[r2SCAN+rVV10] w-Al0.67Sc0.33N:B with B at 4.17% of cation sites, σ = 0, single SQS configuration, Al30Sc16B2N48: average QTAIM atomic charge of Al = 2.49 e, average QTAIM atomic charge of Sc = 1.88 e, average QTAIM atomic charge of B = 2.23 e, average QTAIM atomic charge of N = -2.28 e
[r2SCAN+rVV10] wurtzite AlN with Mg on 16.7% of the cation sites and Ti on 16.7% of the cation sites, (0001) film at +3% biaxial strain, one quasi-random Al32Mg8Ti8N48 cell: average QTAIM atomic charge of Al = 2.49 e, average QTAIM atomic charge of Mg = 1.70 e, average QTAIM atomic charge of Ti = 2.05 e, average QTAIM atomic charge of N = -2.29 e
[r2SCAN+rVV10] layered hexagonal (held flat) AlN with In on 41.7% of the cation sites, stress-free, one quasi-random Al28In20N48 cell: average QTAIM atomic charge of Al = 2.50 e, average QTAIM atomic charge of In = 1.63 e, average QTAIM atomic charge of N = -2.14 e
[r2SCAN+rVV10] zb-AlN:Zn,Ta with Zn on 25% and Ta on 12.5% of cation sites, σ = 0, single SQS configuration, Al30Zn12Ta6N48: average QTAIM atomic charge of Al = 2.49 e, average QTAIM atomic charge of Ta = 2.46 e, average QTAIM atomic charge of Zn = 1.08 e, average QTAIM atomic charge of N = -2.14 e
[r2SCAN+rVV10] halite-type Al0.75Sc0.25N with boron replacing 8.33% of the host cations, σ = 0, single SQS configuration, Al32Sc12B4N48: average QTAIM atomic charge of Al = 2.53 e, average QTAIM atomic charge of Sc = 1.90 e, average QTAIM atomic charge of B = 2.24 e, average QTAIM atomic charge of N = -2.35 e
[r2SCAN+rVV10] sphalerite-type AlN with In occupying 25% of the cation sublattice, σ = 0, single SQS configuration, Al36In12N48: average QTAIM atomic charge of Al = 2.49 e, average QTAIM atomic charge of In = 1.52 e, average QTAIM atomic charge of N = -2.25 e
[r2SCAN+rVV10] Al0.67Sc0.33N:B (16.7 cat%), layered hexagonal structure with the layers fixed flat, in-plane lattice fixed to that of wurtzite (0001) at -1% biaxial strain, one Al24Sc16B8N48 special quasirandom structure: average QTAIM atomic charge of Al = 2.50 e, average QTAIM atomic charge of Sc = 1.88 e, average QTAIM atomic charge of B = 2.25 e, average QTAIM atomic charge of N = -2.25 e
[r2SCAN+rVV10] tetragonal (P42/nmc) ZrO2 with Al on 12.5% of the cation sites and compensating vacancies on 3.12% of the O sites, stress-free, one quasi-random Zr28Al4O62 cell (remark: the tetragonal cell is distorted, and is tetragonal only on average): average QTAIM atomic charge of Al = 2.58 e, average QTAIM atomic charge of Zr = 2.69 e, average QTAIM atomic charge of O = -1.38 e
[r2SCAN+rVV10] wurtzite AlN with Yb on 33.3% of the cation sites, stress-free, one quasi-random Al32Yb16N48 cell: average QTAIM atomic charge of Al = 2.49 e, average QTAIM atomic charge of Yb = 1.91 e, average QTAIM atomic charge of N = -2.29 e
[r2SCAN+rVV10] (Al, Nb) co-doped monoclinic Hf0.5Zr0.5O2 (P21/c) with 12.5% Al and 12.5% Nb on the cation sites, σ = 0, single SQS configuration, Hf12Zr12Al4Nb4O64: average QTAIM atomic charge of Al = 2.60 e, average QTAIM atomic charge of Hf = 2.72 e, average QTAIM atomic charge of Zr = 2.68 e, average QTAIM atomic charge of Nb = 2.88 e, average QTAIM atomic charge of O = -1.35 e
[r2SCAN+rVV10] wurtzite AlN alloyed with Be and Sn at 4.17% and 4.17% of the cation sites, respectively, σ = 0, single SQS configuration, Al44Be2Sn2N48: average QTAIM atomic charge of Al = 2.50 e, average QTAIM atomic charge of Be = 1.73 e, average QTAIM atomic charge of Sn = 2.04 e, average QTAIM atomic charge of N = -2.45 e
[r2SCAN+rVV10] sphalerite-type Al0.75Sc0.25N with La occupying 4.17% of the cation sublattice, σ = 0, single SQS configuration, Al34Sc12La2N48: average QTAIM atomic charge of Al = 2.48 e, average QTAIM atomic charge of Sc = 1.86 e, average QTAIM atomic charge of La = 1.78 e, average QTAIM atomic charge of N = -2.30 e